- orthorhombic Hf3Ni4Ge4 [Immm]: r2SCAN mean formation energy of a set of vacancies 1.36 eV
- rhombohedral NiPt3 [R-3m]: r2SCAN formation enthalpy -0.10 eV/atom
- Heusler Co2HfSn: r2SCAN formation enthalpy -0.39 eV/atom
- orthorhombic Ti2GeSi3 [C2221]: r2SCAN bulk modulus B 141 GPa
- rhombohedral BiInO2 [R-3m], (01-15) surface: r²SCAN+rVV10 WF 3.86 eV
- orthorhombic Ba5(BO3)3(CN) [C2221], (111) surface: r2SCAN (remark: may be polar) surface energy 0.73 J m⁻²
- triclinic Fe2Co13 [P-1]: r2SCAN bulk modulus B 206 GPa
- Nb2SiC [P63/mmc], (0001) surface, slab: large: r2SCAN ΔE_F* (r2SCAN) -2.215 eV
- monoclinic BaO2·8H2O [C2/c]: r2SCAN mean atomic volume 8.7 Å^3/atom
- tetragonal Na5Y4Si4O16F [I-4]: r2SCAN density 3.95 g cm⁻³, energy above the convex hull of competing phases 5 meV per atom, cohesive energy 6.08 eV/atom
- tetragonal BaCd11 [I41/amd]: r2SCAN shear elastic modulus 30 GPa, modulus of elasticity 77 GPa
- cubic NbV2 [Fd-3m]: r2SCAN mean atomic volume 15.1 Å^3/atom